We ran hybrid DFT (HSE06) on a N substitutional on O paired with a N substitutional on O (N_O–N_O) in α-quartz germanium(IV) oxide (charge +1, spin 1/2, about C1 symmetry, nucleus: N with 1 N at 1.35 Å and 2 Ge at 1.92 to 1.96 Å, part of the defect, 1.35 Å from the atom with the most spin) and found that its isotropic part of the nitrogen-14 hyperfine tensor is 25.8 MHz, its ¹⁴N anisotropic hyperfine constant b (A∥ = a + 2b) is 24.0 MHz, its CQ(¹⁴N) is 3.36 MHz, its ηQ is 0.62, its net unpaired spin inside the atomic Voronoi polyhedron is 0.450 electrons and its local s-channel spin population (PAW-sphere projection) is 0.014 electrons.
When an ordered monolayer of the sulfonic acid C4H10O3S (R-SO3H → RSO3* + ½ H2, R = butyl) on bare Au(111) (3.43 molecules per nm², 1 per cell) is calculated with rev-vdW-DF2 (remark: not checked against measurements; without the herringbone reconstruction), the energy change per molecule on reaction of the gas with the uncoated surface (negative if energy is released) is -0.30 eV, the energy change per unit area on reaction of the gas with the uncoated surface (negative if energy is released) is -1.0 eV/nm² and the bare-surface work function Φ0 is 5.46 eV.
We ran DFT (r2SCAN) on an O atom (bonded to 3 Ga; to 4 Ga without the defect; 2.42 Å from the defect) at an O vacancy (charge +2; the missing O was bonded to 3 Ga; nearest metals Ga at 1.9 Å, Ga at 1.9 Å, Ga at 2.0 Å, Ga at 3.1 Å and Ga at 3.2 Å) in a-Ga2O3 (remark: such values missed their lab check; a learned potential made the glass) and found that its ¹⁷O quadrupolar coupling constant C_Q is 2.88 MHz and its asymmetry parameter η of the electric field gradient tensor is 0.73.
We ran r2SCAN+rVV10 on an In atom (bonded to 3 C, and to O of the surface) of intact adsorbed InMe3 on hydroxylated anatase TiO2(001), with 4.7 terminal OH per nm² (coverage 0.78 per nm²) (remark: the real surface's full reconstruction is left out) and found that its length of the shortest indium–carbon bond is 2.18 Å, its max. In-C bond distance is 2.19 Å, its In–O(surf) bond length is 2.35 Å and its height above the topmost non-hydrogen atom of the adsorbate-free surface is 2.2 Å.
When a freestanding (010)-oriented HfO2 thin film 6 cation layers thick, cut from the ferroelectric orthorhombic Pca2_1 phase (c as the polar axis, uptake of 2 NH3 per surface in a 26 Å² cell) is calculated with LDA on r2SCAN+rVV10 geometries (remark: not checked against measurements), the surface energy γ (mean of both faces, relative to the crystal and free NH3 at 0 K) is 0.03 J/m^2 and the relative energy ΔE taking the bulk m-phase (P21/c) and isolated NH3 at 0 K as zero is 56.7 meV per cation.
We ran rev-vdW-DF2 on an ordered monolayer of the thiol C18H38S (R-SH → RS* + ½ H2, R = octadecyl) on unmodified tantalum (110) (4.35 molecules per square nanometre, with 1 in the computational cell) and found that its number of gauche dihedrals in the tail chains is 0 per cell, its ⟨N_bonds⟩ (molecule–surface) is 4 per molecule and its mean molecule–substrate sulfur–tantalum bond distance is 2.59 Å.
We ran PBEsol on r2SCAN geometries on Nb on Rh's site in RhAl (Pm-3m) (rich limits set by the pure elements or spontaneous vacancies, ignoring other compounds) (remark: not checked against measurements) and found that its dissolution energy of Nb from bulk Nb (Rh-rich) is 2.92 eV and its dissolution energy of Nb from bulk Nb (Al-rich) is 0.98 eV.
We ran PBEsol + harmonic transition-state theory on rescaled RPBE geometries and vibrations on P diffusing interstitially in cobalt metal (Fm-3m) (ferromagnetic state, P2 pressure of 1 bar, extrapolated from the dilute limit, ignoring compound formation) (remark: not checked against measurements) and found that its base-10 logarithm of the permeability in atoms per meter per second at 100 °C is 2.1, its base-10 logarithm of the permeability in atoms per meter per second at 400 °C is 9.4 and its base-10 logarithm of the permeability in atoms per meter per second at 800 °C is 12.8.
When a vacuum-separated Hf0.5Zr0.5O2 (001) slab containing 6 cation layers and constructed from the monoclinic structure (space group P21/c) (alternate Hf and Zr planes, 2×1 cell, no passivation, 1 Be for Hf and 1 V_O per 53 Å² of cell area, dopants just beneath the outermost cation layer of the face with the lower vacuum level before doping) is calculated with r2SCAN+rVV10 (remark: not checked against measurements), the average effective coordination number of Be is 3.9, the average nearest-neighbor bond length of Be is 1.706 Å, the avg. Be partial charge (Bader) is 1.75 e, the shortest Be–V_O distance is 3.19 Å and the average bond vector change in regions remote from the dopants is 0.07 Å.
We ran rev-vdW-DF2 on an ordered monolayer of the phosphonic acid C12H27O3P (R-PO(OH)2 → RPO3* + H2, R = dodecyl) on unmodified iridium (111) (3.93 molecules per square nanometre, with 1 in the computational cell) (remark: this kind of calculation missed its lab check) and found that its height of the monolayer's topmost atom above that of the uncoated surface, excluding hydrogen atoms is 13.7 Å.
We ran HSE06 on r2SCAN geometries on a Ga atom (bonded to 5 O; to 6 O without the defect; 2.51 Å from the defect) at an O vacancy holding two H (charge +2; as one H on metal and a hydroxyl; the missing O was bonded to 1 In and 2 Ga; nearest metals Ga at 1.9 Å, In at 2.1 Å, Ga at 2.5 Å, In at 3.1 Å and Ga at 3.5 Å) in a-In–Ga–Zn–O with cation ratio In:Ga:Zn = 2:3:1 (remark: such values missed their lab check; a learned potential made the glass; the sign means little, as η is near 1) and found that its nuclear quadrupole coupling constant C_Q of ⁷¹Ga is 23.5 MHz.
We ran PBE0-D3(BJ)//ωB97X-D3(BJ) on the gas-phase silylation Ru(C2H5)Cp(CO)2 + SiH2Cl2 → Ru(SiHCl2)Cp(CO)2 + C2H6 (remark: not checked against measurements) and found that its ΔHr(T = 298 K) is -160.9 kJ mol⁻¹.
We ran r2SCAN+rVV10 on PH3 adsorbed on GaN(0001), with H on three in four of the top Ga atoms (coverage 0.95 per nm², intact) (remark: the slab has an unscreened polarization field) and found that its net atoms-in-molecules (Bader) charge on the adsorbate is 0.21 e and its VL shift upon adsorption is -0.95 eV.
When Cu(P(CH3)3)(acac) adsorbed on Al-terminated θ-CuAl2(001) precovered with 21.9 Cu per nm² (1.83 nm² cell, acac: acetylacetonate) is calculated with rev-vdW-DF2 (remark: this method missed its lab check on clean surfaces; the surface itself rearranges; a bond is so stretched that an adsorbate may be little more than its pieces; the layer rearranges into a lower form than its reference; an adsorbed state may be short-lived; it may split as it lands; the layer is metastable), the chemisorption or physisorption energy (negative if bound) is -2.82 eV.
We ran transition-state theory on r2SCAN+rVV10 on the ligand transfer F* + AlCl2(CH3) → Cl* + AlFCl(CH3), which hands Cl to a top Si atom (originally bonded to 3 O and 1 F) on F-covered amorphous SiO2 (4.1 F atoms/nm²) (1.45 nm² surface cell) (remark: this method missed its lab check on barriers; a higher saddle may lie on the way; one patch of a glass that a learned potential made; the products lie above the transition state; the surface is metastable, as it has a lower form) and found that its lg(r/s⁻¹) per free surface site at 150 °C, starting from the gas at a pressure of 1 Torr is -2.5, its lg(r/s⁻¹) per free surface site at 250 °C, starting from the gas at a pressure of 1 Torr is -2.0, its lg(r/s⁻¹) per free surface site at 350 °C, starting from the gas at a pressure of 1 Torr is -1.6, its log10 of the kinetic constant in s⁻¹ for the adsorbed molecule passing over the barrier at 150 °C is 0.2, its log10 of the kinetic constant in s⁻¹ for the adsorbed molecule passing over the barrier at 250 °C is 2.5 and its log10 of the kinetic constant in s⁻¹ for the adsorbed molecule passing over the barrier at 350 °C is 4.0.
We ran r2SCAN+rVV10 on the etch reaction InF3(s) + 3 CF3COOH(g) → In(CF3COO)3(g) + 3 HF(g) of bulk InF3 (R-3c) and found that its ΔE_rxn per atom removed (overall reaction) is 2.27 eV.
We ran LAK on r2SCAN geometries on an O atom (bonded to 1 In, 1 Ga and 1 Zn; 2.31 Å from the defect) at interstitial H (charge +1; as a hydroxyl; nearest metals In at 2.6 Å, In at 2.7 Å, In at 2.7 Å, Zn at 2.9 Å and Ga at 2.9 Å) in a-In–Ga–Zn–O with cation ratio In:Ga:Zn = 5:1:6 (remark: such values missed their lab check; a learned potential made the glass; includes a lasting rearrangement of the glass) and found that its ¹⁷O quadrupolar coupling constant C_Q is 3.88 MHz.
We ran ωB97M-V/SMD//B3LYP-D4 on the third transition state in the aqueous cleavage of the Si-O bond of Si(OH)3-OB(OH)3⁻ (a cluster model of borosilicate glass) by HF with HCl (3 further explicit waters, etchant at 1 mol/L, its parts already together, associative path; at this point: H transfer) and found that its WBI of the Si–O bond to the leaving group is 0.61, its IAO charge on the central Si atom is 1.93 e and its intrinsic atomic orbital (IAO) charge of the departing oxygen is -0.81 e.
When gaseous Me2O (name: dimethyl ether) is calculated with binary-encounter-Bethe (BEB) theory on G0W0 levels//ωB97X-D3(BJ) (remark: this method missed its lab check), the total electron ionization (EI) cross-section maximum is 7.85 Å².
We ran hybrid DFT (HSE06) on a N substitutional on O paired with a Mg substitutional on Al (N_O–Mg_Al) in corundum (aluminum(III) oxide) (charge +3, spin 1/2, about C1 symmetry, nucleus: O with 1 N at 1.35 Å and 3 Al at 1.97 to 2.15 Å, 1.35 Å from the atom with the most spin) and found that its isotropic part of the ¹⁷O hyperfine tensor is -11.8 MHz, its ¹⁷O anisotropic hfi parameter (A∥ − a)/2 is -19.7 MHz, its CQ(¹⁷O) is -12.3 MHz, its ηQ is 0.25, its net unpaired spin inside the atomic Voronoi polyhedron is 0.097 electrons and its local s-channel spin population (PAW-sphere projection) is 0.002 electrons.
We ran rev-vdW-DF2 on MoOCl4(a) → MoCl4(a) + O(a) on the Mo(321) surface with a preadsorbed boron density of 16.2 atoms/nm² (surface cell area 1.11 nm²) (remark: this method missed its lab check on clean surfaces' barriers; it may split as it lands; the search may have missed a lower arrangement of the layer; the barrier may be far too high, as the top wasn't joined to the reactant; no saddle, as the path falls straight to the products) and found that its barrier along the proposed path, relative to the adsorbed reactant is 0.56 eV.
We ran r2SCAN+rVV10//rev-vdW-DF2 on the loss of one H atom from adsorbed C2H4 to the Rh(100) surface, leaving CH2CH* and H* (remark: not checked against measurements) and found that its ΔE_rxn (species adsorbed separately) is -0.32 eV.
We ran r2SCAN+rVV10 on the reaction Si-O + CH3OH → Si-OCH3 + H-O of one molecule with one Si-O bond in amorphous carbon-doped silicon oxide (SiCOH) with a methyl/Si molar ratio of unity (represented by Si22C22O33H66) (at the saddle point for cleaving one typical 1.62 Å bond of a 132° Si–O–Si bridge, attacked Si center with 3 O and 1 C ligands, leaving O linked to 2 Si) (remark: the glass is a bond-switching model) and found that its magnitude of the imaginary frequency with all other glass atoms fixed is 782 1/cm, its r(Si_attacked–O_leaving) is 1.92 Å, its distance of the molecule's oxygen atom from the attacked silicon atom is 1.80 Å, its O–H distance (O from the molecule, H the transferred atom) is 1.15 Å and its separation between the departing oxygen and the hydrogen being transferred is 1.26 Å.
We ran DFT (PBEsol) on perovskite SrZrO3 with 1 Sr replaced by Mg in a supercell of 8 formula units (zero stress, Pm, pseudocubic a ≤ b ≤ c, monodomain, 0 K, clamped) (remark: the same calculation in r2SCAN+rVV10 missed its lab check; the cell is polar, so this may be a frozen ferroelectric's response) and found that its lowest principal static dielectric constant is 29.4, its middle eigenvalue of the static dielectric tensor is 33.9 and its maximum principal static relative permittivity is 34.9.
When Pt on Si's site in 4H-SiC (P63mc) (4H polytype, charge 0, spin 1, on the hexagonal site of Si, about Cs symmetry, nucleus: C with 4 Si at 1.88 to 1.89 Å, 4.75 Å from the atom with the most spin, mean of 2 alike) is calculated with r2SCAN on HSE06 geometries (remark: the ground state is unsure), the net unpaired spin inside the atomic Voronoi polyhedron is 0.020 electrons.
We ran r2SCAN+rVV10 on the reaction 1/2 S2(g) → S(surface) on germanium (100) surface, initially bare with p(2×2) buckled dimers, with 6.3 × 10¹⁴ S atoms/cm² adsorbed (1.28 nm² surface cell) (remark: this method missed its lab check on metals; a rebuilt layer, which a real surface needn't reach) and found that its mean energy change of the reaction on going from zero to this coverage is -1.85 eV and its coverage-averaged reaction energy, 3.1 nm⁻² → this coverage is -1.92 eV.
We ran r2SCAN+rVV10 on Zr-doped rocksalt ZnO with Zr on 4.17% of cation sites and charge-compensating cation vacancies on 4.17% (0 GPa, Zn44Zr2O48 quasirandom supercell, single configuration) and found that its unit-cell volume per cation site is 19.38 Å³.
We ran r2SCAN+rVV10 on tetragonal P4mm BaTiO3 (001) grown on a SrO-terminated SrRuO3(001) bottom electrode and capped with an Al(001) top electrode, in short circuit (17 cation planes ending in TiO2, cubic perovskite SrRuO3 and fcc Al electrodes coherently matched to the film, abrupt single-domain model, P pointing from the top interface toward the bottom) (remark: not checked against measurements; an electrode reconstructed) and found that its mid-film ε⊥ (vs. bulk clamped to the film's in-plane lattice) is 0.3 %.
We ran HISS on C_O defect near the interface between amorphous Al2O3 and the amorphous InGaZnO4 beneath it (0.1 angstroms inside the InGaZnO4 (amorphous) from interface 2) (remark: one site in one model; a metastable level in HSE06; the glass itself may hold the carrier; the same calculation in HSE06 missed its lab check) and found that its defect level (+1/0) above EV of a-InGaZnO4 is 2.69 eV.
When a short-circuited VN(111)/Al0.86B0.14N(0001)/VN(111) capacitor with a wurtzite film and V-terminated electrodes (t = 8 cation layers, cation-ordered alloy (minority species in zigzag chains), VN (B1) strained to lattice-match the film, monodomain state) is calculated with LDA on r2SCAN+rVV10 geometries (remark: not checked against measurements; an interface reacted; sensitive to spin), the E⊥ in the film (normal to the film plane, negative if opposing P) is 1.0 MV/cm.
When Ni(CH2CHCH2)2(ads) → Ni(CH2CHCH2)(ads) + CH2CHCH2(ads) on NiSi2(111) (Si termination, Ni precoverage 15.6 nm⁻²) (surface cell area 1.15 nm²) is calculated with harmonic transition-state theory on RPBE//rev-vdW-DF2 (remark: an adsorbed state may be short-lived; an earlier saddle may be higher), the decadic logarithm of the forward rate coefficient in s⁻¹ at 200 °C is 13.0, the decadic logarithm of the forward rate coefficient in s⁻¹ at 300 °C is 13.1 and the decadic logarithm of the forward rate coefficient in s⁻¹ at 400 °C is 13.1.
We ran RPBE on r2SCAN geometries on Nb migration by the vacancy mechanism in RuSi (Pm-3m) (on Si's site, paired with a vacancy of Si) (remark: not checked against measurements; activation energies built on it missed their lab check) and found that its activation energy for migration in three dimensions is 3.74 eV and its highest saddle-point energy for solute jumps, relative to the most stable solute–vacancy pair is 3.74 eV.